Simulation summary

We ran r²SCAN on NaCdSb (space group F-43m) (temperature: 300) and found that its lattice thermal conductivity in its best direction at 300 K by the Boltzmann equation in r2SCAN is 2.05 W/(m K), its mean lattice thermal conductivity with one isotope of each element at 300 K by the Boltzmann equation in r2SCAN is 2.06 W/(m K), its share of the heat-carrying phonons' scattering that is by four-phonon collisions at 300 K by the Boltzmann equation in r2SCAN is 10 % and its free path beyond which half of the heat is carried at 300 K by the Boltzmann equation in r2SCAN is 30.3 nm.
When monoclinic LaTaO4 (temperature: 300) is calculated with r²SCAN, the lattice thermal conductivity in its best direction at 300 K by the Boltzmann equation in r2SCAN is 4.05 W/(m K), the mean lattice thermal conductivity with one isotope of each element at 300 K by the Boltzmann equation in r2SCAN is 2.84 W/(m K), the share of the heat-carrying phonons' scattering that is by four-phonon collisions at 300 K by the Boltzmann equation in r2SCAN is 9 % and the free path beyond which half of the heat is carried at 300 K by the Boltzmann equation in r2SCAN is 8.8 nm.
We ran r²SCAN on AlGeF7 (space group Imma) (temperature: 300) and found that its lattice thermal conductivity in its best direction at 300 K by the Boltzmann equation in r2SCAN is 4.49 W/(m K), its lattice thermal conductivity in r2SCAN at 300 K in the worst direction is 1.62 W/(m K), its ratio of the lattice thermal conductivity in r2SCAN at 300 K in the best direction to that in the worst is 2.8, its mean lattice thermal conductivity with one isotope of each element at 300 K by the Boltzmann equation in r2SCAN is 3.44 W/(m K), its mean width of the phonons, as a share of their frequency, in r2SCAN at 300 K is 2.2 % and its share of the lattice thermal conductivity that is tunnelling between modes at 300 K by the Boltzmann equation in r2SCAN is 14 %.
We ran r²SCAN on Pb2MgWO6 (space group Pmn21) (temperature: 300) and found that its lattice thermal conductivity in its best direction at 300 K by the Boltzmann equation in r2SCAN is 1.64 W/(m K), its lattice thermal conductivity in its worst direction at 300 K by the Boltzmann equation in r2SCAN is 1.10 W/(m K), its ratio of the best direction's lattice thermal conductivity to the worst's at 300 K by the Boltzmann equation in r2SCAN is 1.50, its mean lattice thermal conductivity with one isotope of each element at 300 K by the Boltzmann equation in r2SCAN is 1.32 W/(m K), its mean width of the phonons, as a share of their frequency, in r2SCAN at 300 K is 6.5 % and its share of the lattice thermal conductivity that is tunnelling between modes in r2SCAN at 300 K is 36 %.
We ran r²SCAN on CuZn2GaS4 (space group I-4) (temperature: 300) and found that its lattice thermal conductivity in its best direction at 300 K by the Boltzmann equation in r2SCAN is 16.28 W/(m K), its lattice thermal conductivity in its worst direction at 300 K by the Boltzmann equation in r2SCAN is 16.20 W/(m K), its ratio of the best direction's lattice thermal conductivity to the worst's at 300 K by the Boltzmann equation in r2SCAN is 1.01, its mean lattice thermal conductivity with one isotope of each element at 300 K by the Boltzmann equation in r2SCAN is 16.51 W/(m K), its mean width of the phonons, as a share of their frequency, at 300 K by the Boltzmann equation in r2SCAN is 2.1 % and its share of the lattice thermal conductivity that is tunnelling between modes at 300 K by the Boltzmann equation in r2SCAN is 1 %.
When monoclinic BaCO3 (space group P21/m) (temperature: 300) is calculated with r²SCAN, the lattice thermal conductivity in its best direction at 300 K by the Boltzmann equation in r2SCAN is 2.20 W/(m K), the mean lattice thermal conductivity with one isotope of each element at 300 K by the Boltzmann equation in r2SCAN is 1.88 W/(m K), the share of the heat-carrying phonons' scattering that is by four-phonon collisions at 300 K by the Boltzmann equation in r2SCAN is 28 % and the free path beyond which half of the heat is carried at 300 K by the Boltzmann equation in r2SCAN is 11.0 nm.
We ran r²SCAN on pyrochlore La2Sn2O7 (temperature: 300, grain: 20) and found that its lattice thermal conductivity in its best direction at 300 K by the Boltzmann equation in r2SCAN is 6.98 W/(m K), its mean lattice thermal conductivity with one isotope of each element at 300 K by the Boltzmann equation in r2SCAN is 7.01 W/(m K), its share of the heat-carrying phonons' scattering that is by four-phonon collisions at 300 K by the Boltzmann equation in r2SCAN is 5 % and its free path beyond which half of the heat is carried at 300 K by the Boltzmann equation in r2SCAN is 117.1 nm.
We ran r²SCAN on Cu2Th9P2O16 (space group R-3m) (temperature: 300) and found that its lattice thermal conductivity in its best direction at 300 K by the Boltzmann equation in r2SCAN is 9.04 W/(m K), its mean lattice thermal conductivity with one isotope of each element at 300 K by the Boltzmann equation in r2SCAN is 7.30 W/(m K), its share of the heat-carrying phonons' scattering that is by four-phonon collisions at 300 K by the Boltzmann equation in r2SCAN is 8 % and its free path beyond which half of the heat is carried at 300 K by the Boltzmann equation in r2SCAN is 30.9 nm.
When MgNiF6 (space group P312) (temperature: 300) is calculated with r2SCAN+U, the lattice thermal conductivity in its best direction at 300 K by the Boltzmann equation in r2SCAN is 10.12 W/(m K), the lattice thermal conductivity in r2SCAN at 300 K in the worst direction is 6.98 W/(m K), the ratio of the lattice thermal conductivity in r2SCAN at 300 K in the best direction to that in the worst is 1.4, the mean lattice thermal conductivity with one isotope of each element at 300 K by the Boltzmann equation in r2SCAN is 8.08 W/(m K), the mean width of the phonons, as a share of their frequency, at 300 K by the Boltzmann equation in r2SCAN is 1.6 % and the share of the lattice thermal conductivity that is tunnelling between modes at 300 K by the Boltzmann equation in r2SCAN is 4 %.
We ran r²SCAN on Sr3TeO6 (space group P21/c) (temperature: 300) and found that its lattice thermal conductivity in its best direction at 300 K by the Boltzmann equation in r2SCAN is 1.39 W/(m K), its mean lattice thermal conductivity with one isotope of each element at 300 K by the Boltzmann equation in r2SCAN is 1.28 W/(m K), its share of the heat-carrying phonons' scattering that is by four-phonon collisions at 300 K by the Boltzmann equation in r2SCAN is 11 % and its free path beyond which half of the heat is carried at 300 K by the Boltzmann equation in r2SCAN is 10.3 nm.
When half-Heusler ScPdSb (space group F-43m) (temperature: 300) is calculated with r²SCAN, the lattice thermal conductivity in its best direction at 300 K by the Boltzmann equation in r2SCAN is 13.15 W/(m K), the lattice thermal conductivity in its worst direction at 300 K by the Boltzmann equation in r2SCAN is 13.15 W/(m K), the ratio of the best direction's lattice thermal conductivity to the worst's at 300 K by the Boltzmann equation in r2SCAN is 1.00, the mean lattice thermal conductivity with one isotope of each element at 300 K by the Boltzmann equation in r2SCAN is 13.55 W/(m K), the mean width of the phonons, as a share of their frequency, at 300 K by the Boltzmann equation in r2SCAN is 0.5 % and the share of the lattice thermal conductivity that is tunnelling between modes at 300 K by the Boltzmann equation in r2SCAN is 0.0 %.
When Rb2TeO4 (space group P4122) (temperature: 300) is calculated with r²SCAN, the lattice thermal conductivity in its best direction at 300 K by the Boltzmann equation in r2SCAN is 1.36 W/(m K), the mean lattice thermal conductivity with one isotope of each element at 300 K by the Boltzmann equation in r2SCAN is 0.87 W/(m K), the share of the heat-carrying phonons' scattering that is by four-phonon collisions at 300 K by the Boltzmann equation in r2SCAN is 10 % and the free path beyond which half of the heat is carried at 300 K by the Boltzmann equation in r2SCAN is 10.6 nm.